Simulation summary

crystal & symmetry & system & method & remark & result \\
\hline
Al2SeS & R3m & sheet, 3 layers & r2SCAN+D3(BJ) & - & electron affinity (EA) 4.09 eV \\
Fe4NiPd3B8 & Cm & - & revPBE & - & volume per atom 8.9 Å³ per atom \\
W$_2$SSe$_3$ & P3m1, #156 & vanadium at the W position (next to 3 S and 3 Se), 1 of 8 replaced & r2SCAN+D3(BJ) & - & lattice constant a 3.273 Å; lattice parameter c 12.73 Å; avg. dopant–NN distance (6 neighbors) 2.425 Å; ΔV$_{atom}$/V$_{atom}$ -0.757 % \\
BeZnO$_2$ & Pmn2$_1$, #31 & - & MACE-MPA-0 (machine-learned potential) & - & bulk modulus K 156 GPa \\
Li6LaYBi4 & P2/m & Sb substituting for Bi (next to 2 La, 7 Li and 1 Y), 1 in 8 & DFT (PBE) & - & substitutional energy -0.41 eV \\
Li$_2$AuP & P6$_3$/mmc, #194 & $\mathrm{Mg_{Au}}$ defect, 25% Mg doping & PW91 & - & density of states within about 0.4 eV of the Fermi energy 0.140 states/eV per atom \\
GaAl$_5$P$_4$Sb$_2$ & P1, #1 & $\mathrm{Ge_{Sb}}$ defect (next to 4 Al), 1 of 4 replaced & DFT (PBEsol) & doubtful & substitutional energy 0.28 eV \\
TiVSi4 & F222 & (110) surface, 6.1 Å film & PET-MAD-S 1.6 (machine-learned potential) & - & surface energy γ 2.67 J m⁻² \\
NaLiAsPN$_4$ & I$\bar{4}$, #82 & neutral $\mathrm{P_{Li}}$ defect, supercell size: 32 atoms & DFT (PBEsol) & - & mean outward relaxation of the nearest neighbours around the defect 0.077 Å; largest atomic shift in the host crystal 0.369 Å \\
HfZrSi$_2$O$_8$ & I$\bar{4}$m2, #119 & - & DFT (PBE) & - & formation energy per atom -3.19 eV per atom \\
ScAlPb$_4$Nb$_2$O$_{12}$ & Amm2, #38 & - & TPSS & doubtful: it includes the strain energy of another functional's geometry & formation energy per atom -2.24 eV per atom \\
MgZn$_3$S$_3$Te & Amm2, #38 & - & DFT (PBE) & - & harmonic average of the effective mass of holes over crystal directions 0.290 m0; Voigt–Reuss–Hill shear modulus 25.60 GPa; isotropic Young's modulus in the Voigt–Reuss–Hill (VRH) scheme 66.86 GPa; highest phonon frequency at q = 0 for the cell used in the calculation 311.7 cm-1; mixing enthalpy with respect to Amm2 Zn$_4$S$_3$Te and Amm2 Mg$_4$S$_3$Te -31.60 meV per atom; ν$_H$ 0.306 \\
HfSnMoS$_6$ & - & 2D slab & r2SCAN meta-GGA & - & electron affinity (EA) 5.56 eV \\
SrBi2O6 & P-31m & - & HSE06 hybrid DFT & - & calculated direct gap E$_g$,dir 2.908 eV \\
α-quartz GeO2 & P3221 & (0001) surface, 5.6 Å film & PBE+D3(BJ) & doubtful: it includes the strain energy of another functional's geometry & surface energy γ 1.79 J m⁻² \\
GeBiSbTe4 & R3m & sheet, 2 layers & rev-vdW-DF2 & doubtful & work function 4.48 eV \\